crystal  theory  remark  binding energy (positive if they attract) (between neutral defects) [eV]
Y_W–H_ad defect pair in a free-standing trigonal-prismatic (2H) WS2 monolayer  rev-vdW-DF2  the same atoms are lower as another defect; not checked against measurements  1.59